First-principles data

cubic Ni<sub>3</sub>In in Pm-3m, +1.2% uniaxial deformation along [001]; WC; net spin moment: 0.18 μB/atom
trigonal Sc<sub>2</sub>S in P-3m1, +2.4% uniaxial deformation along [1-100]; PET-MAD-S 1.6 (machine-learned potential); volume: 21.0 Å³/atom
orthorhombic Sb<sub>4</sub>Se<sub>3</sub> in Pnma, P = 1.5 GPa; r2SCAN+D3(BJ); theoretical smallest valence-to-conduction band gap at the same k-point: 1.064 eV
monoclinic Bi<sub>3</sub>SbTe<sub>4</sub>Br<sub>4</sub> in Cm; r2SCAN+D3(BJ); enthalpy of formation: -0.58 eV/atom
InAlSb2 in R3m, +0.8% uniaxial strain along [11-20]; vdW-DF3-opt1 (remark: doubtful: the gap is so narrow that the bands may be crossed or inverted); theoretical E<sub>gap</sub>: 0.14 eV
monoclinic Li<sub>2</sub>TeIBr<sub>5</sub> in Cm, +2% axial strain along [100] at fixed cross-section; HSE06+D3; min. optical phonon freq. at Γ (imag. as negative): 51.41 1/cm
NiCuAl2 in P4/mmm; GGA-PBEsol; second-order elastic constant C<sub>13</sub>: 135.2 GPa; second-order elastic constant C<sub>33</sub>: 191.2 GPa; second-order elastic constant C<sub>44</sub>: 119.3 GPa; ν<sub>VRH</sub>: 0.309; longitudinal acoustic velocity (polycrystalline average): 6.387 km/s; transverse sound velocity v<sub>t</sub> of the polycrystalline aggregate: 3.357 km/s
hexagonal BaPt<sub>2</sub>Zn<sub>3</sub> in P6/mmm; r²SCAN; c-axis resistivity scaling figure of merit (ρ<sub>0λ</sub>): 8.132 10⁻¹⁶ Ω m²
orthorhombic MgZnSnO<sub>4</sub> in Imma; GGA-PBEsol; min. optical phonon freq. at Γ (imag. as negative): 109.5 1/cm; average electronic part of the relative permittivity: 4.065; isotropic average of the lattice thermal conductivity tensor at 300 K: 18.17 W/(m K); direction-averaged lattice contribution to the thermal conductivity at 300 K with every element isotopically pure: 18.71 W/(m K); mean long-wavelength refractive index: 2.016
Ta<sub>2</sub>GaC MAX phase in P6<sub>3</sub>/mmc; GGA-PBEsol; e-ph resistivity at 300 K (I ∥ ab): 13.81 micro-ohm cm; c-axis ρ<sub>e</sub>-ph at 300 K: 42.66 micro-ohm cm; electron-phonon mass enhancement parameter λ: 0.387; electron MFP at 300 K: 7.714 nm
tetragonal Zr<sub>2</sub>Ir<sub>2</sub>BiSb in P-4m2; GGA-PBEsol; volume: 21.3 Å³/atom
monoclinic BaAg<sub>2</sub>SnS<sub>2</sub>Te<sub>2</sub> in C2; PET-MAD-S 1.6 (machine-learned potential) (remark: without LO-TO splitting); highest optical phonon frequency at Γ: 325 1/cm
tetragonal ZnIn<sub>6</sub>SiN<sub>8</sub> in P-42m; HSE; theoretical smallest valence-to-conduction band gap at the same k-point: 0.947 eV
Ga2Al2B2Sb5P in C2; GGA-PBEsol; theoretical E<sub>gap</sub>: 0.00 eV
S in Cmcm, at 2 GPa; HSE06+D3 (remark: without LO-TO splitting); highest optical phonon frequency at Γ: 777 1/cm [experimental value: S (orthorhombic (rhombic), Fddd) at ambient pressure: highest zone-centre phonon 473 cm⁻¹ (polycrystal, 300 K, Raman-active Ag internal mode, Raman scattering)]
tetragonal Sr<sub>2</sub>OPo in P4/nmm, [001], [110] shear strain component = +4.5%; GGA-PBEsol; min. optical phonon freq. at Γ (imag. as negative): 38.80 1/cm; average electronic part of the relative permittivity: 6.093; mean long-wavelength refractive index: 2.468
Li2SrSe2 in P-3m1; PET-OMat-S (machine-learned potential); min. optical phonon freq. at Γ (imag. as negative): 98.08 1/cm; isotropic average of the lattice thermal conductivity tensor at 300 K: 5.818 W/(m K); lattice thermal conductivity perpendicular to the c axis at 300 K: 5.964 W/(m K); lattice thermal conductivity κ<sub>L</sub> along c at 300 K: 5.525 W/(m K); direction-averaged lattice contribution to the thermal conductivity at 300 K with every element isotopically pure: 6.002 W/(m K)
tetragonal Nb<sub>6</sub>VZn in I4/mmm; GGA-PBEsol; min. optical phonon freq. at Γ (imag. as negative): 90.76 1/cm
Ti2Rh6B in Fm-3m; DFT-LDA; volume: 12.9 Å³/atom
orthorhombic CsNaTiO<sub>3</sub> in Cmcm; HSE; volume: 16.0 Å³/atom
Pt4Pd6LiAu in I4/mmm; HSE; volume: 15.0 Å³/atom
trigonal Mg<sub>2</sub>Y<sub>3</sub>Sn in P-3m1; optB86b-vdW; enthalpy of formation: -0.37 eV/atom
trigonal BaSr<sub>2</sub>O<sub>3</sub> in P-3m1; r²SCAN; ρ: 5.383 g cm⁻³; average nearest-neighbor distance: 2.629 Å; cell parameter a: 3.735 Å; c-axis length: 9.205 Å; mean bond length between the O site and its 6 nearest neighbours: 2.648 Å
CuAu-ordered GaAlN<sub>2</sub>, [100], [001] shear strain component = +2.25%; HSE; theoretical E<sub>gap</sub>: 4.18 eV